the gas-phase reaction Cr(CO)5 → Cr(CO)4 + CO; PBE0-D3(BJ); Cr-C internuclear distance to the outgoing ligand in the undissociated reactant 1.893 angstrom; total Mayer-Wiberg bond order to the leaving ligand 0.79; relaxed force constant of the bond that breaks 225 N/m; net charge on the dissociating ligand in the undissociated reactant from Bader analysis -0.22 e; vertical bond dissociation energy, electronic energy only 189 kJ/mol